First-principles data

Formula & Symmetry & Case & Method & Remark & Result \\
\hline
bare, unpassivated (100) TiN & - & C atom (bonded to H, O and 2 C) of intact adsorbed AlMe2(OiPr), coverage 0.86 per nm² & RPBE ΔSCF on r2SCAN+rVV10 geometries & not checked against measurements; the hole is probably overscreened in this small cell & core-level C 1s binding-energy shift (relative to C bonded to H, O and 2 C in gaseous AlMe2(OiPr), after adding the adsorbate-free surface's work function) -1.46 eV \\
nitrided SiO$_2$ layer on the basal faces of 4H-SiC & - & C atom (bonded to 4 Si at 1.78 to 1.88 Å; 3.5 Å from the defect's centre; 1.6 Å into the 4H-SiC from the interface at the Si face (0001) of 4H-SiC) at interstitial H (charge +1; 1.6 Å into the amorphous SiO2 from the interface at the Si face (0001) of 4H-SiC) in a stack & r2SCAN ΔSCF on HSE06 geometries & atoms' shifts narrowly missed their lab check; one small model of the interface & C 1s core-level shift relative to the same atom in the defect-free structure 1.48 eV \\
clean m-HfO$_2$(-111) & - & C atom (in C4H12NSi; bonded to 3 H and N; one of 2 alike) of reacted SiMe2(NMe2)2 (split into C4H12NSi (on Hf and O) and C2H6N (on Hf)), coverage 0.76 per nm² & HSE06 ΔSCF on r2SCAN+rVV10 geometries & not checked against measurements; other products may be lower & C 1s binding energy shift relative to C bonded to 3 H and one N in gas-phase SiMe2(NMe2)2 0.32 eV \\
4H-SiC & P63mc & Zn on Si's site, 4H polytype, charge -2, on the Si site with 4 C at 1.89 to 1.90 Å, atom: C with 3 Si at 1.82 Å and 1 Zn at 2.03 Å, 2.0 Å from the defect & HSE06 ΔSCF on r2SCAN geometries & such values missed their lab check & C 1s binding energy shift with respect to the corresponding site in the pristine bulk -1.81 eV; C 1s core-level shift with respect to the site-averaged pristine bulk value -1.78 eV \\
clean Ru(0001) & - & C atom (bonded to 3 H and Si; one of 6 alike) of intact adsorbed SiMe3(NHSiMe3), coverage 0.99 per nm² & RPBE ΔSCF on r2SCAN+rVV10 geometries & not checked against measurements; at best metastable, as a reacted form is lower; the hole is probably overscreened in this small cell; a charge-transfer final state, so the main line may lie higher & core-level C 1s binding-energy shift (relative to C bonded to 3 H and Si in gaseous SiMe3(NHSiMe3), after adding the adsorbate-free surface's work function) 0.03 eV \\
low-cristobalite SiO$_2$ (101) facet terminated by single silanols at 4.9/nm² & - & C atom (in C9H22N3, which has no bond to the surface; bonded to 3 H and N; one of 2 alike) of reacted N,N'-diisopropyl-N'',N''-dimethylguanidine (turned into C9H22N3 (with H from the slab, with no bond to the surface)), coverage 0.61 per nm² & r2SCAN ΔSCF on r2SCAN+rVV10 geometries & not checked against measurements; other products may be lower & core-level C 1s binding-energy shift (relative to C bonded to 3 H and N in gaseous Hguan) 0.39 eV; initial-state part of the C 1s shift (relative to C bonded to 3 H and N in gaseous Hguan) 1.13 eV; final-state (screening) part of the C 1s shift (relative to C bonded to 3 H and N in gaseous Hguan) -0.74 eV \\
amorphous Al$_2$O$_3$ with 7.2 OH groups/nm² & - & C atom (in C2H4O; bonded to H, O and C, and to O of the surface) of reacted MeCHO (bonded to the surface, from which H2O came loose), coverage 0.90 per nm² & r2SCAN ΔSCF on r2SCAN+rVV10 geometries & not checked against measurements; one small patch, and a learned potential made the glass; the surface is metastable, as it has a lower form; other products may be lower & core-level C 1s binding-energy shift (relative to C bonded to H, O and C in gaseous MeCHO) -1.34 eV; initial-state part of the C 1s shift (relative to C bonded to H, O and C in gaseous MeCHO) 0.35 eV; final-state (screening) part of the C 1s shift (relative to C bonded to H, O and C in gaseous MeCHO) -1.69 eV \\
clean Pd(111) & - & C atom (in C3H9Si; bonded to 3 H and Si; one of 3 alike) of the adsorbed product of the step SiMe3(NMe2) → SiMe3* + NMe2*, coverage 0.95 per nm² & PBEsol ΔSCF on r2SCAN+rVV10 geometries & not checked against measurements; the product may have lower forms & shift in carbon 1s binding energy, after adding the work function of the surface without adsorbate, from that of C bonded to 3 H and one Si in N,N-dimethyltrimethylsilylamine vapour -1.01 eV \\
clean W(110) & - & C atom (in C6H5CoO; bonded to H, 2 C and Co; one of 5 alike) of the adsorbed product of the step CoCp(CO)2 → Co(C5H5)(CO)* + CO*, coverage 0.88 per nm² & RPBE ΔSCF on r2SCAN+rVV10 geometries & not checked against measurements; the product may have lower forms & core-level C 1s binding-energy shift (relative to C bonded to H, 2 C and Co in gaseous CoCp(CO)2, after adding the adsorbate-free surface's work function) -1.51 eV \\
Ir(111)-(2×2)-O (θ = 1/4, fcc sites) & - & C atom (bonded to 2 C and 2 Co) of intact adsorbed dicobalt hexacarbonyl tert-butylacetylene, coverage 0.98 per nm² & RPBE ΔSCF on r2SCAN+rVV10 geometries & not checked against measurements; at best metastable, as a reacted form is lower & core-level C 1s binding-energy shift (relative to C bonded to 2 C and 2 Co in gaseous CCTBA, after adding the adsorbate-free surface's work function) -0.74 eV \\
bare (100)-oriented germanium surface with asymmetric dimers in a primitive (2×2) pattern & - & C atom (bonded to 3 H and Si; one of 3 alike) of intact adsorbed SiMe3(NMe2), coverage 0.78 per nm² & PBEsol ΔSCF on r2SCAN+rVV10 geometries & not checked against measurements & XPS chemical shift of C 1s with respect to C bonded to 3 H and one Si in gaseous (dimethylamino)trimethylsilane -0.22 eV \\
Mo(110), with half a layer of O in threefold hollows (2×1) & - & C atom (in CH3In; bonded to 3 H and In) of reacted InMe3 (split into CH3In (on Mo) and 2 × CH3 (on Mo)), coverage 0.89 per nm² & RPBE ΔSCF on r2SCAN+rVV10 geometries & not checked against measurements; other products may be lower & C 1s core-electron binding energy shift (ΔCEBE) from C attached to 3 H and one In in gaseous Me3In, with the substrate's pre-adsorption work function φ added -0.32 eV \\